Simulation summary

r²SCAN gives tetragonal Ra4OF6 in P4_2/nmc, no. 137 a mass density of 6.60 g cm⁻³, an E_hull (compound itself excluded from the hull) of 27 meV/atom and a crystal binding energy relative to isolated atoms of 5.03 eV atom⁻¹. r2SCAN0 predicts that orthorhombic Zr4CaSr23O32 in Cmmm, no. 65 has a formation enthalpy of -3.17 eV atom⁻¹. r2SCAN+rVV10 gives Cs3As2Cl9 in P-3m1 a calculated Eg of 2.65 eV. r2SCAN, against HSE06's band edges gives V on Mo's site in Nb2MoO8 in P1 a defect donor level below the conduction band edge of 2.23 eV, an acceptor transition level relative to the valence band maximum of 1.07 eV, an ionisation energy of the defect's deepest level with respect to the closer band edge of 1.07 eV, a defect emission peak energy of 1.64 eV and a classical carrier capture barrier ΔEb of 0.69 eV. HSE gives SrMg2Sb2 in P-3m1 a calculated minimum direct energy gap of 2.20 eV. r²SCAN gives the (110) surface of Hf2NbAl in Cmcm a work function of 3.93 eV. r²SCAN gives a neutral Zn vacancy in CuZn2InSe4 in I-42m (Zn-rich) a defect formation energy of 2.26 eV. r²SCAN predicts that an interstitial N atom (N(i)) in trigonal Nb2C in P-3m1, no. 164 has a binding energy of a single interstitial N atom of 2.27 eV, a relaxation volume of one N interstitial of 1.4 Å^3 and a change in total magnetic moment of the cell on adding one N atom of 0.00 Bohr magnetons.